| crystal | space group | case | functional | result |
|---|---|---|---|---|
| 4H-GeC | P63mc | started as P63mc | r2SCAN+rVV10 | energy relative to the R3m phase 0.28 meV atom⁻¹ |
| TaTiWC3 | Imm2, orthorhombic | - | MACE-MPA-0 (machine-learned potential) | softest optical mode frequency at q = 0 (negative if unstable) 80.25 cm^-1 |
| Ga2PAs | P3m1, trigonal | under +3% shear between [11-20] and [1-100] | GFN1-xTB (tight binding) | softest optical mode frequency at q = 0 (negative if unstable) 58.66 cm^-1 |
| ScAlN2 | Pna21, orthorhombic | - | PBE | calculated electronic band gap 3.1 eV |
| Hg2AsF | P-6m2, hexagonal | - | PBE+D3(BJ) | DOS near E_F (about ±0.2 eV) 0.231 states/eV per atom |
| orthorhombic AgAlO2 | - | (010) in-plane biaxial strain of -2.4% | HSE06@PBE | calculated direct band gap 2.678 eV |
| In2AuGaP4 | Pmm2 | - | PET-MAD-S 1.6 (machine-learned potential) | polycrystalline shear modulus in the Voigt-Reuss-Hill approximation 22.35 GPa; Hill-averaged Young's modulus 60.98 GPa; ν_VRH 0.364; speed of sound (longitudinal, polycrystalline) 4.330 km s⁻¹; transverse sound velocity v_t of the polycrystalline aggregate 2.002 km s⁻¹; Debye temperature derived from elastic moduli 235.8 K |
| Pb4SiGe3 | Pm, monoclinic | - | PBEsol | DOS near E_F (about ±0.2 eV) 0.359 states/eV per atom |